First-principles data

r2SCAN meta-GGA predicts that ZrO<sub>2</sub> (zirconia) [P4<sub>2</sub>/nmc] has a m<sub>n</sub>* parallel to the (001) plane of 0.68 m₀ and a m<sub>e</sub>*[001] of 2.4 m₀.
r2SCAN+rVV10 gives Sc<sub>2</sub>Br<sub>2</sub>Cl [C2/m] a b-axis electron effective mass of 1.4 m₀, an effective electron mass at 2° to the [10−1] direction of 3.5 m₀ and an electron effective mass m<sub>e</sub>* at 27° from the (001) normal of 4.0 m₀.